CsKPdAs2 (space group Cmcm) was studied in HSEsol, where its net moment equals 0.00 μB/atom.